With HSE06, we obtain for the (100) surface of NbNi2Al5 (space group I4/mmm) (5.9 Å film) a density of states within about 0.2 eV of the Fermi level of 0.265 states/eV per atom. With r2SCAN, we obtain for MgIrZn2 (space group No. 119) a density of states within about 0.2 eV of the Fermi level of 0.336 states/eV per atom and a mean Fermi velocity of 6.819 10⁵ m/s. Calculations on NdTe3 (neodymium tritelluride) (space group No. 63) with LDA+U+SOC yield a density of states within about 0.2 eV of the Fermi level of 0.313 states/eV per atom, a largest spin moment on one atom of 2.815 μB and a largest orbital moment on one atom, in size of 1.960 μB. Calculations on HfV2P (space group No. 63) with r²SCAN+SOC yield a density of states within about 0.2 eV of the Fermi level of 0.454 states/eV per atom. Calculations on the (10-10) surface of Zr6CuAs2 (space group P-62m) (12.8 Å film) with r²SCAN+SOC yield a density of states within about 0.2 eV of the Fermi level of 0.922 states/eV per atom. With r2SCAN, we obtain for the (010) facet of TlCuTiTe3 (space group No. 11) (5.8 Å film) a density of states within about 0.2 eV of the Fermi level of 0.539 states/eV per atom. With EV93, we obtain for the (110) facet of IrRh4 (space group No. 87) (4.2 Å film) a density of states within about 0.2 eV of the Fermi level of 2.244 states/eV per atom. With r2SCAN, we obtain for the (010) facet of Pd5Zn6 (space group No. 12) (12.8 Å film) a density of states within about 0.2 eV of the Fermi level of 0.292 states/eV per atom. With HSE06, we obtain for BaAl2Si2 (space group No. 139) a density of states within about 0.2 eV of the Fermi level of 0.200 states/eV per atom. With MS1, we obtain for a slab cut parallel to the (100) plane of HfTi2Al2 (about 7 Å thick (on the ordered crystal's own axes), with Mg for the outermost Al) (remark: doubtful) a density of states within about 0.2 eV of the Fermi level of 0.950 states/eV per atom. Calculations on a slab cut parallel to the (10-10) plane of Sr5Mg (about 12 Å thick ({11-20} on the underlying hexagonal axes), with Cd for the outermost Sr) with r2SCAN (remark: doubtful) yield a density of states within about 0.2 eV of the Fermi level of 1.035 states/eV per atom. Calculations on the (100) facet of Ta4Co5 (space group No. 139) (4.0 Å film) with PBEsol+SOC yield a density of states within about 0.2 eV of the Fermi level of 1.284 states/eV per atom, a largest spin moment on one atom of 1.381 μB and a largest orbital moment on one atom, in size of 0.109 μB. Calculations on the (11-20) facet of Sc3Zr (space group No. 187) (9.8 Å film) with PBEsol yield a density of states within about 0.2 eV of the Fermi level of 1.743 states/eV per atom. Calculations on the (101) facet of PtSn4 (space group No. 125) (8.5 Å film) with r2SCAN yield a density of states within about 0.2 eV of the Fermi level of 0.319 states/eV per atom. With r²SCAN+D3(BJ)+SOC, we obtain for the (0001) facet of Pt3Sn (space group No. 194) (9.2 Å film) a density of states within about 0.2 eV of the Fermi level of 0.640 states/eV per atom. With HSE06, we obtain for the (100) surface of VMo (space group P4/nmm) (12.2 Å film) (remark: doubtful: the cells may differ in a second way, such as a distortion that only some of them made, so their differences needn't come from the stated change) a density of states within about 0.2 eV of the Fermi level of 0.665 states/eV per atom. Calculations on the (11-20) surface of BaGaAl (space group P-6m2) (17.7 Å film) with PBEsol yield a density of states within about 0.2 eV of the Fermi level of 0.743 states/eV per atom. With HSE06, we obtain for the (001) facet of MgScZr (space group No. 129) (13.4 Å film) a density of states within about 0.2 eV of the Fermi level of 1.037 states/eV per atom. Calculations on a freestanding sheet of NbNi2Te2Se (space group No. 11) (1 layer) with rVV10 yield a density of states within about 0.2 eV of the Fermi level of 0.521 states/eV per atom. Calculations on the (10-11) facet of Ir3Sn4 (space group No. 166) (10.7 Å film) with optPBE-vdW (remark: doubtful) yield a density of states within about 0.2 eV of the Fermi level of 0.538 states/eV per atom. With PBEsol, we obtain for the (10-10) facet of Pd5Zn (space group No. 189) (16.3 Å film) a density of states within about 0.2 eV of the Fermi level of 1.537 states/eV per atom. Calculations on the (001) facet of In2Al (space group No. 15) (8.9 Å film) with PBEsol (remark: doubtful) yield a density of states within about 0.2 eV of the Fermi level of 0.433 states/eV per atom. Calculations on the (110) facet of PdAgZnIn (space group No. 216) (6.8 Å film) with PBEsol yield a density of states within about 0.2 eV of the Fermi level of 0.430 states/eV per atom. With WC, we obtain for the (010) facet of Hf6CN5 (space group No. 65) (20.4 Å film) a density of states within about 0.2 eV of the Fermi level of 0.257 states/eV per atom. With LDA, we obtain for the (010) facet of Y6CSe3S2 (space group No. 12) (17.4 Å film) a density of states within about 0.2 eV of the Fermi level of 0.514 states/eV per atom. With PBEsol, we obtain for the (101) surface of GdFe2B2 (space group I4/mmm) (10.0 Å film) a density of states within about 0.2 eV of the Fermi level of 0.811 states/eV per atom, a spin polarisation near the Fermi level of -33.16 % and a largest spin moment on one atom of 6.976 μB. With PBEsol, we obtain for the (11-20) facet of Cr2WMoN4 (space group No. 187) (7.0 Å film) (remark: doubtful) a density of states within about 0.2 eV of the Fermi level of 0.565 states/eV per atom, a spin polarisation near the Fermi level of -9.00 % and a largest spin moment on one atom of 1.543 μB. With N12, we obtain for the (0001) surface of Pd3AuSn2Sb6 (space group R-3) (7.5 Å film) a density of states within about 0.2 eV of the Fermi level of 0.538 states/eV per atom. With PBEsol, we obtain for the (10-10) facet of Nb2RuAl3 (space group No. 194) (4.5 Å film) a density of states within about 0.2 eV of the Fermi level of 0.593 states/eV per atom. With LDA, we obtain for the (100) facet of Ni2ZrGe2 (space group No. 129) (7.6 Å film) a density of states within about 0.2 eV of the Fermi level of 0.743 states/eV per atom. Calculations on the (100) surface of WFeIr2 (space group I4/mmm) (3.8 Å film) with LDA+SOC yield a density of states within about 0.2 eV of the Fermi level of 1.332 states/eV per atom, a largest spin moment on one atom of 2.200 μB and a largest orbital moment on one atom, in size of 0.103 μB. Calculations on the (001) surface of RuBiAs (space group P21/c) (9.0 Å film) with vdW-DF2 yield a density of states within about 0.2 eV of the Fermi level of 0.684 states/eV per atom.